Calculated properties

CCSD(T)//ωB97X-D3(BJ) run on the gas-phase dissociative electron attachment e⁻ + MoCl5(NH2) → MoCl5⁻ + NH2 (remark: not checked against measurements; some of this molecule's thresholds have a large triples correction) finished: thermochemical threshold energy at 0 K = -2.58 eV
r²SCAN+rVV10 run on CoSi2(001)/Pca2_1-Hf0.5Zr0.5O2(001)/CoSi2(001) junction in short circuit with Si termination of both electrodes, 8 cation planes thick, ordered alloy, fluorite-type CoSi2 strained to fit the film, abrupt single-domain model, polarization counted from cubic fluorite, with 1/2 F added for each outermost cation at its top interface, polarized away from the top interface (remark: not checked against measurements; the electrode is strained by up to 5.1%; an electrode reconstructed) finished: out-of-plane electric field in the film (negative if it opposes the polarization) = 0.1 MV/cm